First-principles data

Task: estimate the DFT-HSE06 result for Ni on the Si site in 4H-CSi in #186 (4H polytype, charge -2, spin 1, on the hexagonal site of Si, about C3v symmetry, nucleus: Ni with 4 C at 2.01 to 2.03 Å, part of the defect and with the most spin) (remark: transition-metal guests' couplings missed their lab check; the orbital term is left out, and may be large).
Answer: axial ⁶¹Ni hyperfine coupling b (A∥ = a + 2b) 18.0 MHz

Q: What does transition-state theory on r2SCAN+rVV10 give for the reaction Ge (adatom) + Si (top layer) → Ge (top layer) + Si (adatom) (an adatom's exchange into the top layer) on clean strained Si(001)-(2×1), ε∥ = −3.0% (2.22 nm² cell) (remark: not checked against measurements; a spin crossing wasn't calculated; a structure isn't fully relaxed; its electronic state is in doubt)?
A: The log10 of the rate constant of crossing the barrier in s⁻¹ (400 °C) is 3.5, the log10 of the rate constant of crossing the barrier in s⁻¹ (600 °C) is 5.7, the log10 of the rate constant of crossing the barrier in s⁻¹ (800 °C) is 7.1 and the log10 of the rate constant of crossing the barrier in s⁻¹ (1000 °C) is 8.1.

Task: estimate the scalar-relativistic LDA result for an isolated pair of neutral V and Cu atoms (lowest electronic state found, relative to the separate atoms) (remark: not checked against measurements).
Answer: interaction energy (1.1 Å apart) 41.90 eV, interaction energy (1.2 Å apart) 24.73 eV, interaction energy (1.3 Å apart) 14.32 eV, interaction energy (1.4 Å apart) 8.006 eV, interaction energy (1.5 Å apart) 4.114 eV and interaction energy (1.6 Å apart) 1.668 eV

Task: estimate the binary-encounter-Bethe (BEB) theory on Hartree-Fock orbitals with an ωB97M-V threshold result for gaseous Co(MeCp)(CO)2 (name: dicarbonyl(methylcyclopentadienyl)cobalt) (remark: not checked against measurements; its ionization threshold is unsure; Hartree-Fock's electronic state may differ from DFT's).
Answer: total electron-impact ionization cross section at 8 eV 0.139 Å², total electron-impact ionization cross section at 10 eV 0.629 Å², total electron-impact ionization cross section at 12 eV 1.28 Å², total electron-impact ionization cross section at 15 eV 2.50 Å², total electron-impact ionization cross section at 20 eV 5.78 Å² and total electron-impact ionization cross section at 30 eV 12.0 Å²

Q: What does r2SCAN molecular dynamics give for the recoil ejection of Br from the surface of H/Si(100)-(2×1) (1 H per dimer atom, then H → Br at 0.8 nm⁻²) (kick along the outward normal to the Br atom, which has 1 Br-Si bond to the surface and is outermost, 1.18 nm² cell at 0 K) (remark: this method missed its lab check on differences between elements' cohesive energies; from the kinematics of one elastic head-on hit from behind, so not a sputtering threshold)?
A: The minimum He ion energy to give the threshold recoil is 26.4 eV, the minimum Ne ion energy to give the threshold recoil is 7.46 eV, the minimum Ar ion energy to give the threshold recoil is 5.40 eV, the minimum Kr ion energy to give the threshold recoil is 4.81 eV, the minimum Xe ion energy to give the threshold recoil is 5.11 eV and the minimum electron energy to give the threshold recoil is 152 keV.

Q: What does DFT-HSE06 give for a Ga dangling bond (backed by three N) with Ge in place of the Ga near the interface of Al2SiO5 on GaN(0001) (0.8 Å into the GaN from interface 1, the Ga face, (0001), of GaN against Al2SiO5) (remark: one site in one model)?
A: The net spin moment (charge state +1) is 1 μB, the length of the Ge atom's shortest bond, to N (charge state +1) is 1.897 Å, the intrinsic atomic orbital (IAO) charge of the Ge atom (charge state +1) is 0.99 e and the largest Hirshfeld spin of one atom, on Ge (charge state +1) is 0.49 μB.

Task: estimate the optB88-vdW//rev-vdW-DF2 result for P2 adsorbed on the Al/Ni termination of NiAl(110) (remark: the same calculation in rev-vdW-DF2 missed its lab check; some starts fell apart, so it may be short-lived).
Answer: formation energy (against PH3(g) and H2(g)) -1.47 eV

Task: estimate the r2SCAN+rVV10//rev-vdW-DF2 result for the formation of SiH3SiH2SiH2* and HF* from Si3H8* and F* on the Si-terminated (011) facet of MnP-type RhSi (b < a < c setting) (remark: the same calculation in rev-vdW-DF2 missed its lab check; only an estimate, as no saddle converged).
Answer: activation barrier from the separately adsorbed reactants 1.61 eV

Task: estimate the DD-PBE0 on HSE06 geometries result for the O self-interstitial adjacent to the O self-interstitial in low quartz (O2Si) (charge 0, spin 1, about C1 symmetry, nucleus: O with 2 Si at 1.61 to 1.62 Å, 3.2 Å from the atom with the most spin).
Answer: isotropic ¹⁷O hyperfine coupling a -1.17 MHz, axial ¹⁷O hyperfine coupling b (A∥ = a + 2b) -0.88 MHz, quadrupole coupling eQVzz/h of ¹⁷O -5.69 MHz and net spin on the atom (in its Voronoi cell) 0.006 electrons

Q: What does DFT (LDA) give for Lu-doped tetragonal (P42/nmc) ZrO2 with Lu on 18.8% of cation sites and compensating vacancies on 4.69% of O sites (stress-free, one quasi-random Zr26Lu6O61 cell) (remark: not checked against measurements; nearer to cubic than to tetragonal)?
A: The shortest edge of the pseudocubic cell is 5.057 Å, the middle edge of the pseudocubic cell is 5.067 Å and the longest edge of the pseudocubic cell is 5.068 Å.

Q: What does HSE06 on r2SCAN geometries give for an H atom (of a hydroxyl; nearest O at 0.983 and 2.01 Å; its O has Ga at 1.94 Å (which has 5 O), Ga at 2.01 Å (5 O)) at interstitial H (charge +1; as a hydroxyl; nearest metals Ga at 2.4 Å, Ga at 2.5 Å, Zn at 2.8 Å, Zn at 2.9 Å and Zn at 3.3 Å) in a-GaZnO (Ga:Zn = 2:1) (remark: such values missed their lab check, which had only other elements; a learned potential made the glass; includes a lasting rearrangement of the glass)?
A: The quadrupole coupling C_Q of ²H is 0.242 MHz and the field-gradient asymmetry η is 0.07.

Q: What does transition-state theory on optB88-vdW//r2SCAN+rVV10 (no better than guessing on published processes) give for the initial uptake of tetrakis(dimethylamido)hafnium after the inhibitor 2,2,6,6-tetramethyl-3,5-heptanedione (enol) (100 Pa; a full layer wherever it stays) on bare W(110) against amorphous Si3N4 having 4.3 NH2 and 4.3 NH sites per nm² (precursor at 10 Pa) (remark: r2SCAN+rVV10 missed its lab check on sticking probabilities; first steps on ideal surfaces, not a film's selectivity; one patch of a glass that a learned potential made; the slab has a lower form; this approach missed its lab check on selectivity; uptake on W(110) may be too high)?
A: The log10 of the uptake rate on W(110) over that on Si3N4 (150 °C) is 65.8, the log10 of the uptake rate on W(110) over that on Si3N4 (250 °C) is 53.2 and the log10 of the uptake rate on W(110) over that on Si3N4 (350 °C) is 44.7.